When the Al3PdCo2(110) surface (P4/mmm, no. 123) (5.9 Å thick film) is calculated with HSE, the mean density of states in a window of roughly ±0.2 eV centred on EF is 0.272 states/eV per atom, the spin polarization ratio near the Fermi energy is 11.45 % and the largest single-site spin moment (m_max) is 1.657 μ_B.

We ran GGA-PBEsol on Al5Ni3PtRu (P4mm, no. 99) and found that its softest optical mode frequency at q = 0 (negative if unstable) is 74.41 cm-1.

When Cl substituting for I (site 1 of 2) in CsCrI3 (Pbcn) (1 in 24) is calculated with GGA-PBEsol, the unit-cell parameter a is 7.941 Å, the b is 13.81 Å, the c lattice constant is 6.665 Å, the mean dopant-site bond length (CN = 2) is 2.431 Å and the change in average atomic volume is -0.676 %.

When As on the Se site (AsSe) (site 2 of 3) in a sheet of PdSe6I2 (1 out of 24) is calculated with r2SCAN+D3(BJ), the electron affinity (EA) is 4.92 eV.

When Se substituting for Mg in wurtzite MgTe (P63mc) (1 in 18) is calculated with HSE, the computed widest band gap in the vicinity of the Fermi level is 1.955 eV and the computed occupied-unoccupied gap is 1.955 eV. In experiments on undoped MgTe (β, wurtzite, P63mc), the band gap is 3.49 eV (direct).

We ran PBEsol+D3(BJ) on rhombohedral KO3I (remark: doubtful: it includes the strain energy of another functional's geometry) and found that its heat of formation is -0.97 eV per atom. In experiments on KO3I (P1), the formation enthalpy is -508.4 kJ/mol (298 K).

When SnPb3S3Se (R3m, no. 160) is calculated with GGA-PBEsol, the Hill shear modulus is 32.40 GPa, the Young's modulus (Voigt–Reuss–Hill average) is 81.95 GPa, the second-order elastic constant C11 is 99.10 GPa, the second-order elastic constant C12 is 29.83 GPa, the second-order elastic constant C13 is 45.18 GPa and the second-order elastic constant C33 is 83.51 GPa.

We ran HSE on Mn on the Mo site (MnMo) (next to 8 Mo) in Mo3Nb (Fm-3m, no. 225) (Mn doping level: 8.33%) (remark: doubtful) and found that its mean density of states in a window of roughly ±0.4 eV centred on EF is 0.374 states/eV per atom.